Calculated properties

crystal	space group	case	functional	result
rhombohedral IrRbCl6	R-3m	-	r²SCAN+rVV10 shifted to the HSE06 gap	static index of refraction (electronic only) 2.59; high-frequency dielectric constant 6.69; real part of the complex refractive index at 589 nm 2.01; static electronic birefringence 0.205; birefringence (λ = 589 nm) 0.482; lowest photon energy with direct absorption coefficient α_dir ≥ 1 μm⁻¹ 1.24 eV
orthorhombic AlPtNi14	Amm2	-	r²SCAN	saturation magnetic polarisation Js 0.64 T; spin polarization at EF -65 %
triclinic TiTl2KCl6	P-1	-	r²SCAN+U+rVV10 shifted to the HSE06 gap	static index of refraction (electronic only) 1.87; high-frequency dielectric constant 3.51; real part of the complex refractive index at 589 nm 1.92; static electronic birefringence 0.022; birefringence (λ = 589 nm) 0.027; lowest photon energy with direct absorption coefficient α_dir ≥ 1 μm⁻¹ 4.19 eV
cubic AgCs2AsI6	Fm-3m	-	r²SCAN+rVV10	Cs 5p orbital occupancy per atom 6.0; Cs 5p-band center vs. VBM (occupied states) -7.91 eV; Ag 4d orbital occupancy per atom 9.8; Ag 4d-band center vs. VBM (occupied states) -3.67 eV; As 4s orbital occupancy per atom 2.0; As 4s-band center vs. VBM (occupied states) -10.59 eV
monoclinic Zn8PdNi2	C2/m	-	r²SCAN	Ni 3d orbital occupancy per atom 9.1; nickel 3d band centre (filled states only, Fermi level at zero) -1.79 eV; Pd 4d orbital occupancy per atom 9.6; palladium 4d band centre (filled states only, Fermi level at zero) -3.59 eV; Zn 3d orbital occupancy per atom 10; zinc 3d band centre (filled states only, Fermi level at zero) -7.76 eV
orthorhombic HgRb2BrCl3	Immm	-	r²SCAN+rVV10	electric field gradient Vzz at Rb -1.90 ×10²¹ V/m²; Rb-site field-gradient asymmetry parameter 0.25; absolute value of eQV_zz/h at the rubidium nucleus 6.12 MHz; position of the highest-frequency peak in the rubidium NQR spectrum 3.09 MHz; electric field gradient Vzz at Br 29.7 ×10²¹ V/m²; Br-site field-gradient asymmetry parameter 0.12
orthorhombic Al2Cu5	Cccm	-	r²SCAN	ħω_p 7.69 eV; vF,rms 9.80 ×10⁵ m/s; product of electrical resistivity ρ and carrier mean free path λ 8.48 ×10⁻¹⁶ Ω m²; minimum plasma energy ħω_p 7.13 eV; max. plasma freq. 8.37 eV; resistivity × MFP along the best axis 7.25 ×10⁻¹⁶ Ω m²
monoclinic Pt3Rh3V2	Pm	-	r²SCAN	second-order elastic constant C11 433 GPa; second-order elastic constant C12 184 GPa; second-order elastic constant C13 173 GPa; second-order elastic constant C22 422 GPa; second-order elastic constant C23 174 GPa; second-order elastic constant C33 420 GPa
tetragonal ordered KNaSe0.5S0.5	P4mm	-	r²SCAN+rVV10	electric field gradient Vzz at S 0.093 ×10²¹ V/m²; S-site field-gradient asymmetry parameter 0.00; absolute value of eQV_zz/h at the sulfur nucleus 0.156 MHz; position of the highest-frequency peak in the sulfur NQR spectrum 0.078 MHz
La2HgGe2	P4/mbm	-	r²SCAN	absolute value of eQV_zz/h at the germanium nucleus 57.8 MHz; position of the highest-frequency peak in the germanium NQR spectrum 9.64 MHz
monoclinic VMnCa2O7	Cm	-	r²SCAN+U	second-order elastic constant C44 46.3 GPa; second-order elastic constant C55 44.2 GPa; second-order elastic constant C66 31.0 GPa; second-order elastic constant C15 -5.4 GPa; second-order elastic constant C25 23.1 GPa; second-order elastic constant C35 6.0 GPa
monoclinic BiCoLa4	C2/m	-	r²SCAN	real part ε1 of the complex permittivity for 633 nm light -0.88; imaginary part of the relative permittivity at 633 nm 17
YNi2Ga2	P4/nmm	-	r²SCAN	Y 4d orbital occupancy per atom 2.0; yttrium 4d band centre (filled states only, Fermi level at zero) -2.57 eV; Ni 3d orbital occupancy per atom 8.9; nickel 3d band centre (filled states only, Fermi level at zero) -1.99 eV; Ga 4s orbital occupancy per atom 1.2; gallium 4s band centre (filled states only, Fermi level at zero) -6.85 eV
Sc4AuCSb	Cmcm	121Sb Mössbauer spectrum	r²SCAN	isomer shift at Sb nuclei (InSb standard) 1.67 mm/s; eQV_zz(Sb) 3.45 mm/s; electric field gradient Vzz at Sb -7.88 ×10²¹ V/m²; Sb-site field-gradient asymmetry parameter 0.02
Ce2Ac3UN6	C2/m	-	r²SCAN	N(EF) with SOC 0.31 per eV per atom
Hf2Cu3Ag	P4mm	-	r²SCAN	(ρλ)_max (worst transport axis) 39.6 ×10⁻¹⁶ Ω m²; degree of spin polarization of the current -6 %
BaLaNi4Si2	P-6m2	-	r²SCAN	Ni 3d orbital occupancy per atom 8.9; nickel 3d band centre (filled states only, Fermi level at zero) -2.02 eV; Si 3p orbital occupancy per atom 3.4; silicon 3p band centre (filled states only, Fermi level at zero) -3.39 eV
NiSeO4	C2/c	-	r²SCAN+U	valence-band separation Ev1 − Ev2 within the VBM spin channel 0.31 eV
monoclinic Ir3RuNi	P2_1/m	-	r²SCAN	distance between the nearest nickel and ruthenium atoms 2.62 Å; distance between the nearest ruthenium and iridium atoms 2.62 Å
triclinic Hf3CeO8	P1	-	r²SCAN	me* (DOS) 42 m_e; 300 K effective density of conduction-band states NC 6.9e+21 per cm³; splitting between the lowest and second-lowest conduction bands 0.03 eV; hole mass 2.7 m_e; mdh* 3.6 m_e; effective valence band density of states (300 K) 1.7e+20 per cm³
monoclinic MnSbPoO6	Cc	-	r²SCAN+U	total magnetic moment per atom 0.44 μ_B/atom
monoclinic AlAu2Ca8	C2/m	-	r²SCAN	interband contribution to ε2 at 0.5 eV 75; interband contribution to ε2 at 0.75 eV 55; interband contribution to ε2 at 1 eV 37; interband contribution to ε2 at 1.25 eV 26; interband contribution to ε2 at 1.5 eV 18; interband contribution to ε2 at 2 eV 9.6
monoclinic Pt2Pd5Ni4	C2/m	-	r²SCAN	Ni spin moment magnitude (with SOC) 1.05 μ_B; Pd spin moment magnitude (with SOC) 0.28 μ_B; Pt spin moment magnitude (with SOC) 0.38 μ_B; net spin moment μS from a spin-orbit calculation 5.97 μB per formula unit
C16H11NO3	P-1	-	r²SCAN+rVV10	volume 9.6 Å3/atom
triclinic C16H20AuN4NaO4S6	P-1	-	r²SCAN+rVV10	me* (DOS) 4.4 m_e; 300 K effective density of conduction-band states NC 2.3e+20 per cm³; splitting between the lowest and second-lowest conduction bands 0.03 eV; hole mass 1.5 m_e; mdh* 4.8 m_e; effective valence band density of states (300 K) 2.7e+20 per cm³
monoclinic CrP4	C2/m	-	r²SCAN	second-order elastic constant C46 -20.5 GPa
trigonal AgKSeF6	P312	-	r²SCAN	computed VBM–CBM gap 4.10 eV
cubic Cu6Ba4F19	I23	-	r²SCAN	saturation magnetic polarisation Js 0.14 T; spin polarization at EF -100 %
monoclinic AuAgPd	C2	-	r²SCAN	interband contribution to ε2 at 0.5 eV 33; interband contribution to ε2 at 0.75 eV 18; interband contribution to ε2 at 1 eV 19; interband contribution to ε2 at 1.25 eV 18; interband contribution to ε2 at 1.5 eV 17; interband contribution to ε2 at 2 eV 15
CaNiIn6	P4/mmm	-	r²SCAN	volume 24.3 Å3/atom
hexagonal Sn2V6YGe4	P6/mmm	-	r²SCAN	Sn 5p orbital occupancy per atom 2.7; tin 5p band centre (filled states only, Fermi level at zero) -3.50 eV; Ge 4s orbital occupancy per atom 1.4; germanium 4s band centre (filled states only, Fermi level at zero) -8.87 eV; Ge 4p orbital occupancy per atom 3.0; germanium 4p band centre (filled states only, Fermi level at zero) -3.00 eV
trigonal Hg3GeS2F6	P-3m1	-	r²SCAN+rVV10	Hg 5d orbital occupancy per atom 9.9; Hg 5d-band center vs. VBM (occupied states) -4.78 eV; Ge 4s orbital occupancy per atom 0.5; Ge 4s-band center vs. VBM (occupied states) -6.80 eV; Ge 4p orbital occupancy per atom 0.7; Ge 4p-band center vs. VBM (occupied states) -3.70 eV